Simulation summary

| compound | case | method | remark | enthalpy of mixing from the two-dimensional end members TiWS2Se2 and SnWS2Se2 of the same structure type [meV/atom] |
|---|---|---|---|---|
| TiSnW2S4Se4 | 2D sheet | optB86b-vdW | doubtful: it includes the strain energy of another functional's geometry | 41.92 |